Computed values

hafnon (hafnium orthosilicate), Si_Hf–La_Hf pair by HSE06 (remark: the host may rearrange around La_Hf–Si_Hf(+1)) => (2+/+) thermodynamic transition level above the valence band edge 0.13 eV, (2+/+) thermodynamic transition level below the conduction band edge 7.11 eV, (+/0) thermodynamic transition level above the valence band edge 0.76 eV, (+/0) thermodynamic transition level below the conduction band edge 6.48 eV
orthorhombic HgZnS2 (No. 31), Li_Hg defect by HSE06 => (0/−) thermodynamic transition level above the valence band edge 0.03 eV, (0/−) thermodynamic transition level below the conduction band edge 1.46 eV
BiRhS (P213), interstitial H by HSE06 => (+/0) thermodynamic transition level above the valence band edge 0.94 eV, (+/0) thermodynamic transition level below the conduction band edge 0.00 eV
tetragonal Al2CS (No. 122), S_Al defect by r²SCAN with HSE06 band edges => (3+/2+) thermodynamic transition level above the valence band edge 0.03 eV, (3+/2+) thermodynamic transition level below the conduction band edge 2.50 eV, (2+/+) thermodynamic transition level above the valence band edge 0.39 eV, (2+/+) thermodynamic transition level below the conduction band edge 2.14 eV, (+/0) thermodynamic transition level above the valence band edge 1.14 eV, (+/0) thermodynamic transition level below the conduction band edge 1.39 eV
HgIn4As4Se (R3m), interstitial H by HSE06 => (+/0) thermodynamic transition level above the valence band edge 0.30 eV, (+/0) thermodynamic transition level below the conduction band edge 0.00 eV
rhombohedral Bi2TeS2 (No. 160), Fe_Bi defect, site 3a at 0 0 0 by r²SCAN+rVV10 with HSE06 band edges => (3+/2+) thermodynamic transition level above the valence band edge 0.20 eV, (3+/2+) thermodynamic transition level below the conduction band edge 0.96 eV, (2+/+) thermodynamic transition level above the valence band edge 0.23 eV, (2+/+) thermodynamic transition level below the conduction band edge 0.93 eV, (+/0) thermodynamic transition level above the valence band edge 0.26 eV, (+/0) thermodynamic transition level below the conduction band edge 0.89 eV
orthorhombic Hg2ZnS3 (No. 36), Ni_Zn defect by r²SCAN with HSE06 band edges (remark: further charges may be stable) => (+/0) thermodynamic transition level above the valence band edge 0.39 eV, (+/0) thermodynamic transition level below the conduction band edge 0.87 eV
monoclinic Y2O3 (C2/m), N on O's site, site 2a at 0 0 0 by HSE06 (remark: further charges may be stable) => (3+/0) thermodynamic transition level above the valence band edge 1.50 eV, (3+/0) thermodynamic transition level below the conduction band edge 4.11 eV, (0/−) thermodynamic transition level above the valence band edge 2.00 eV, (0/−) thermodynamic transition level below the conduction band edge 3.61 eV